DFT results

Calculations on CHCHCHC(a) → CCHCHC(a) + H(a) on the W(110) facet with rev-vdW-DF2 (remark: not checked against measurements) yield a reaction energy with each species adsorbed separately of -0.36 eV.
With ωB97M-V//ωB97X-D3(BJ), we obtain for the gas-phase dissociation InMe2(NiPr2)⁻ → InMe2 + NiPr2⁻ (remark: not checked against measurements) a ΔE_diss(0 K) of 2.25 eV.
Calculations on the loss of F⁻ from SiF(NCO) on gas-phase electron attachment to leave neutral Si(NCO) with PBE0-D3(BJ)//ωB97X-D3(BJ) (remark: not checked against measurements) yield a thermochemical reaction threshold ΔE(0 K) of 2.89 eV.
Calculations on the etch step *MoO2 + *Cl → MoO2Cl(g) (the Mo is an adatom, and takes Cl from the terrace) on Mo(110) with a terrace Cl coverage of 0.9 nm⁻² (periodic surface cell, 1.12 nm² in area) with r2SCAN+rVV10 (remark: not checked against measurements; no saddle was found; the open-shell product is less sure) yield a barrier height of 6.48 eV.
With r2SCAN+rVV10, we obtain for the reaction SiH3CH3(g) → SiH2CH3* + H* (dissociative adsorption) at the two atoms of one dimer (bare Si and bare Si) on clean Si(001)-2x1, one subsurface As just under the site (slab model with a 2.36 nm² lateral cell) (remark: this method missed its lab check on barriers; its electronic state is in doubt) an activation energy from the adsorbed state of 0.38 eV and an energetic span of the reaction path (largest rise from any state to a later one) of 0.38 eV.
Calculations on the gas-phase protolysis Ir(MeCp)(cod) + HCOOH → Ir(HCOO)(cod) + MeCpH (MeCpH: 1-methylcyclopentadiene, cod: 1,5-cyclooctadiene) with transition-state theory with Eckart tunneling on r2SCAN-D4//ωB97X-D3(BJ) (remark: the same calculation in ωB97M-V missed its lab check on rates; part of the path wasn't followed, so the barrier may be higher) yield a log₁₀ of the rate coefficient in cm³ molecule⁻¹ s⁻¹ at 100 °C in the high-pressure limit of -25.6, a log₁₀ of the rate coefficient in cm³ molecule⁻¹ s⁻¹ at 200 °C in the high-pressure limit of -23.4, a log₁₀ of the rate coefficient in cm³ molecule⁻¹ s⁻¹ at 300 °C in the high-pressure limit of -21.9 and a log₁₀ of the rate coefficient in cm³ molecule⁻¹ s⁻¹ at 400 °C in the high-pressure limit of -20.8.
Calculations on the loss of H⁻ from V(O)H2 on gas-phase electron attachment to leave neutral V(O)H with B2GP-PLYP-D3(BJ)//ωB97X-D3(BJ) (remark: not checked against measurements) yield a thermochemical reaction threshold ΔE(0 K) of 2.00 eV.
With a collision-limit estimate on CCSD(T)//PBE0-D3(BJ), we obtain for the gas-phase reaction Pt(CO)3(NMe3) → Pt(CO)2(NMe3) + CO (remark: not checked against measurements; at the collision or kT/h limit) a log₁₀ of the upper-bound high-pressure-limit rate coefficient in s⁻¹ at 300 °C of 13.1 and a log₁₀ of the upper-bound high-pressure-limit rate coefficient in s⁻¹ at 400 °C of 13.1.
With ωB97M-V/SMD//B3LYP-D4 with no outer waters, we obtain for the [Ru(NH2OH)(OH)(H2O)4]2+ cation in aqueous media (octahedral, doublet, ligand bound by 1 amine N, protonated at O on N; ligand, in any protonation state: hydroxylamine) a Wiberg bond order between ruthenium and the ligand's amine nitrogen of 0.47, a WBI of the Ru–O(hydroxide) bond of 0.79, a lowest Ru–O(H2O) WBI of 0.27 and a greatest Ru–Ow Wiberg index among the water ligands of 0.37.
Calculations on a substrate-free Hf0.5Zr0.5O2 film 8 cation layers thick, cut parallel to the (111) plane of the monoclinic P21/c crystal (plane-by-plane Hf/Zr ordering, uncovered surfaces) with PBEsol on r2SCAN+rVV10 geometries (remark: not checked against measurements) yield a surface energy γ (mean of both faces) of 1.3 J m⁻², an E_rel (reference: bulk monoclinic P21/c) of 256.0 meV per cation and a magnitude of the vacuum potential step across the slab of 0.01 eV.
With HSE06 + one-dimensional multiphonon theory, we obtain for a Hf_i center in monoclinic HfO2 [P21/c] (total spin moment of 1 μB in the +3 charge state and 0 μB in the +2 charge state) (remark: other routes probably dominate; such values missed their lab check badly, and real capture can be far faster) an electron capture cross-section σn at 300 K via direct multiphonon emission, defect charge q = +3 before capture of 9.7e-17 cm², an electron capture cross-section σn at 150 K via direct multiphonon emission, defect charge q = +3 before capture of 6.8e-17 cm², an electron capture cross-section σn at 450 K via direct multiphonon emission, defect charge q = +3 before capture of 2.1e-16 cm², a nonradiative electron capture coefficient at 300 K, direct multiphonon emission, for a center initially in charge state +3 of 9.1e-10 cm³/s and an Eσ for electron capture near 300 K, initial charge state q = +3 of 0.04 eV.
With LAK on r2SCAN geometries, we obtain for a Zn atom (bonded to 4 O at 1.90 to 2.05 Å) in amorphous 1:1:4 indium-gallium-zinc oxide (pristine structure from quench run 4) (remark: such values missed their lab check; a learned potential made the glass) a ⁶⁷Zn quadrupolar coupling constant C_Q of 18.7 MHz.